Calculated properties

* Na2Ba6Nb2O9(PO4)2 (space group P-3m1, trigonal): DFT (r2SCAN) abs(CQ) for Nb 9.47 MHz, frequency of the uppermost Nb NQR line 1.58 MHz, EFG Vzz (P) -1.51 ×10²¹ V/m², quadrupole asymmetry parameter for phosphorus 0.00
* ScZrPd2Zn2 (space group P-3m1, trigonal): DFT (r2SCAN) average volume of scandium atoms by Bader partitioning 11.1 Å³, average volume of zirconium atoms by Bader partitioning 14.8 Å³, average volume of palladium atoms by Bader partitioning 22.2 Å³, average volume of zinc atoms by Bader partitioning 15.4 Å³
* CsSmSiS4 (space group P212121, orthorhombic): hybrid DFT (HSE06) (remark: 4f levels left out) calculated electronic band gap 3.8 eV
* LaCoNb2N4 (space group Cmcm): DFT (r2SCAN) average QTAIM charge of La 1.78 e, average QTAIM charge of Co 0.53 e, average QTAIM charge of Nb 2.10 e, average QTAIM charge of N -1.63 e
* Gd2ZrO5 (space group Cmcm, orthorhombic): hybrid DFT (HSE06) calculated Eg (direct) 5.59 eV
* Ca5PbS6 (space group C2/m, monoclinic): DFT (r2SCAN) Ca–S nearest-neighbor distance 2.80 Å, Pb–S nearest-neighbor distance 2.95 Å
* MnCoNiSb (space group F-43m, cubic): DFT (r2SCAN) volume-normalised absorption cross-section of a small spherical particle in water over 400–700 nm 12 μm²/μm³, volume-normalised absorption cross-section of a small spherical particle in water over 700–1350 nm 7.0 μm²/μm³
* C9H6O2 (space group P-1): r2SCAN+rVV10 elastic tensor component C11 16.7 GPa, elastic tensor component C12 6.7 GPa, elastic tensor component C13 7.6 GPa, elastic tensor component C22 20.9 GPa, elastic tensor component C23 17.1 GPa, elastic tensor component C33 39.5 GPa